Calculations on a neutral Y vacancy in Y3IrRhPtZn3 (space group P3) (27-atom cell, from the pure elements) with PBEsol yield an E_f of 3.9 eV.
Calculations on a neutral missing Ni atom (v_Ni) (site 3 of 5) in Ni₈PdFeMn₂ (space group Amm2) (relative to the pure elements, supercell of 24 atoms) with PBEsol yield an E_f of 2.1 eV.
Calculations on a neutral missing Se atom (v_Se) (site 2 of 5) in Sb₂SnSe₅ (space group P1) (relative to the pure elements, supercell of 32 atoms) with HSE06+D3(BJ) (remark: doubtful: it includes the strain energy of another functional's geometry) yield an E_f of 1.2 eV.
With HSE06, we obtain for neutral antisite Rb on the Cs sublattice (Rb_Cs) in RbCsTe (space group P4/nmm) (relative to the pure elements, supercell of 24 atoms) (remark: doubtful: it includes the strain energy of another functional's geometry) an E_f of 0.1 eV.